DFT results

At the transition-state theory on r2SCAN+rVV10 level, tetrakis(dimethylamido)hafnium adsorbed on a full inhibitor layer of bis(dimethylamino)dimethylsilane (bound by SiMe2(NMe2)2 + H* → SiC4H12N* + C2H7N; 2.0 per nm²) on amorphous MoO3 with 4.1 OH per nm² (a model of molybdenum's native oxide) (1.46 nm² cell, gas at 10 Pa) (remark: not checked against measurements; one patch of a glass that a learned potential made; with estimated vibrations) shows a log10 θ_mol,eq (fractional, non-reactive) at 250 °C of -5.3.
At the transition-state theory on r2SCAN+rVV10 level, tris(methylcyclopentadienyl)yttrium adsorbed on a full inhibitor layer of (dimethylamino)trimethylsilane (bound by SiMe3(NMe2) → SiC5H14N* + ½ H2; 2.0 per nm²), less one molecule per cell, on bare W(110) (1.48 nm² cell, gas at 10 Pa) (remark: not checked against measurements; with estimated vibrations) shows a log10 θ_mol,eq (fractional, non-reactive) at 250 °C of 0.0.